First-principles data

gaseous La(NH2), name: amidolanthanum | B2GP-PLYP-D3(BJ)//ωB97X-D3(BJ) | electronic energy of the triplet relative to the singlet: 0.32 eV
the aqueous cleavage of the Si-O bond of Si(OCH3)2(CH2CH2CH3)-OCH3 by acid hydrolysis with H3O⁺, 3 further explicit waters, etchant at 1 mol/L, associative path | LC-ωPBE-D3(BJ)/SMD//B3LYP-D4 (remark: this method missed its lab check; probably too high, as the hydronium must stay beside the bond) | Gibbs energy of the reactant complex relative to the separated reactants (25 °C): 23.1 kJ/mol | Gibbs energy of the first transition state relative to the separated reactants (Si-O forms, 25 °C): 88.8 kJ/mol | Gibbs energy of the intermediate relative to the separated reactants (adduct, 25 °C): 75.3 kJ/mol | Gibbs energy of the second transition state relative to the separated reactants (Si-O breaks and H transfer, 25 °C): 78.7 kJ/mol | Gibbs energy of the product complex relative to the separated reactants (25 °C): 26.0 kJ/mol
gas-phase dissociative ionization e⁻ + InH2(NMe2) → InH2⁺ + NMe2 + 2 e⁻ | ωB97M-V//ωB97X-D3(BJ) (remark: not checked against measurements) | thermochemical threshold energy at 0 K: 9.36 eV
AlHI adsorbed on Mo(110) | RPBE//rev-vdW-DF2 (remark: the same calculation in rev-vdW-DF2 missed its lab check; an adsorbate has partly split; some starts fell apart, so it may be short-lived) | formation energy (against Al(s) and HI(g)): -2.32 eV
hydroxylated MgO(111), with 13.1 bridging OH per nm², after adsorbing 4.4 HF per nm², reaction HF(g) → HF(surface, split or whole), 0.92 nm² cell | HSE06//r2SCAN+rVV10 (remark: not checked against measurements; a rebuilt layer, which a real surface needn't reach) | mean reaction energy (from zero up to this coverage): -1.41 eV | mean reaction energy (from 2.2 per nm² up to this coverage): -1.42 eV
amorphous InGaZnO4, H atom (neighbours Ga at 1.59 Å (which has 3 O), Zn at 1.84 Å (4 O); nearest O at 2.50 and 2.75 Å) at an O vacancy holding one H (charge 0; as H on metal; the missing O was bonded to 1 In, 1 Ga and 1 Zn; nearest metals Ga at 1.8 Å, Zn at 2.1 Å, In at 2.5 Å, Zn at 2.7 Å and Zn at 3.2 Å) | HSE06 on r2SCAN geometries (remark: not checked against measurements; a learned potential made the glass; it may ionize in a larger cell; this form is never the stable one in HSE06) | isotropic ¹H hyperfine coupling: 11.6 MHz | principal ¹H hyperfine value (smallest in size): 8.1 MHz | principal ¹H hyperfine value (middle in size): 8.9 MHz | principal ¹H hyperfine value (largest in size): 17.8 MHz
wurtzite AlN with B on 16.7% of the cation sites, with the dopants filling whole columns along c, stress-free, Al40B8N48 cell, uniform polarization reversal through the layered hexagonal structure | DFT (LDA) | spontaneous polarization (half the charge switched along c): 142.0 μC/cm²
GeH4 adsorbed on Si(111), with one H on each top Si atom, coverage 0.87 per nm², intact | r2SCAN+rVV10 | deformation energy of the surface: 0.00 eV | deformation energy of the adsorbate: 0.00 eV | interaction energy of the deformed adsorbate and surface: -0.12 eV | nonlocal dispersion term of the adsorption energy: -0.11 eV | zero-point energy change on adsorption: 0.02 eV | highest harmonic wavenumber of the adsorbate: 2169 cm-1
a-Si3N4 slab terminated by NH2 (4.3 nm⁻²) and NH (4.3 nm⁻²), reaction N-H* + Hf(OtBu)4 → N-Hf(OtBu)3* + tBuOH (Hf(OtBu)4 = tetrakis(tert-butoxo)hafnium) at a full inhibitor layer of acetylacetone (enol) (bound by Hacac + NH2* → C5H7O2* + NH3; 3.4 per nm²), A = 1.16 nm², P = 10 Pa | transition-state theory on optB88-vdW//r2SCAN+rVV10 (remark: not checked against measurements; crowded by its periodic images; from a constrained structure, not a true saddle; its edge-sharing tetrahedra may be unusually reactive; one patch of a glass that a learned potential made; other bonds change too; the final products' energy is unknown; the slab has a lower form; with estimated vibrations) | log10 of the net rate per site in s⁻¹, ignoring competing reactions (150 °C): -87.2 | log10 of the net rate per site in s⁻¹, ignoring competing reactions (250 °C): -71.9 | log10 of the net rate per site in s⁻¹, ignoring competing reactions (350 °C): -61.5
interstitially incorporated Al in H-containing amorphous SiOCN (11% H), net charge +2, Fermi energy at midgap, cell average over ground-state sites | DFT-r2SCAN (remark: not checked against measurements; the glass is a bond-switching model; charge or spin leaves the guest in some cells) | solution energy (against bulk Al): 2.85 eV | solution energy (against a free Al atom): -0.73 eV
amorphous In2O3, O atom (neighbours In at 2.08 Å (which has 6 O), In at 2.15 Å (5 O), In at 2.16 Å (5 O), In at 2.26 Å (6 O)), defect-free, quenched sample 1 | DFT-r2SCAN (remark: not checked against measurements; a learned potential made the glass) | initial-state O 1s binding-energy shift (relative to its element's mean in the defect-free film): -0.15 eV
surface decomposition of SiH2Br2* to SiHBr2* + H* on the Si termination of tetragonal-phase MoSi2(112) | optB88-vdW//rev-vdW-DF2 (remark: not checked against measurements) | reaction energy (each species adsorbed separately): -1.20 eV
CNH* dissociation to NH* + C* on β-Mo2N(001) (Mo/N termination) | harmonic transition-state theory on optB88-vdW//rev-vdW-DF2 (remark: the same calculation in rev-vdW-DF2 missed its lab check on barriers; the program warned about an electronic state; the saddle has no imaginary mode on a rigid slab) | log10 of the forward rate constant in s⁻¹ (200 °C): -1.1 | log10 of the forward rate constant in s⁻¹ (300 °C): 1.4 | log10 of the forward rate constant in s⁻¹ (400 °C): 3.1
tetragonal rutile tin(IV) oxide, Bi_Sn, μ_i = μ_i(pure element) for every species | DFT-HSE06 (remark: not checked against measurements) | formation energy with Fermi level in mid gap: 2.41 eV | most stable charge with Fermi level in mid gap: 1 e | formation energy with Fermi level at valence band top (charge +1): 0.98 eV
amorphous Ga2O3, H atom (nearest O at 1.005 and 2.96 Å; its O has Ga at 1.89 Å (which has 4 O), Ga at 2.05 Å (5 O)) at interstitial H (charge 0; as a hydroxyl; nearest metals Ga at 2.1 Å, Ga at 2.4 Å, Ga at 2.6 Å, Ga at 2.9 Å and Ga at 3.4 Å) | HSE06 on r2SCAN geometries (remark: a learned potential made the glass; this form is never the stable one in HSE06) | net s spin on the atom (in its PAW sphere): 0.000 electrons
rock-salt titanium(IV) carbide, no grain boundaries, completely diffuse surface scattering, orientation average | r2SCAN + a Boltzmann size-effect model (remark: not checked against measurements; its bulk resistivity comes from a calculation that missed its lab check) | square-wire resistivity at 295 K (5 nm wide): 58.4 μΩ cm | square-wire resistivity at 295 K (10 nm wide): 35.1 μΩ cm | square-wire resistivity at 295 K (20 nm wide): 23.1 μΩ cm | square-wire resistivity at 295 K (50 nm wide): 15.9 μΩ cm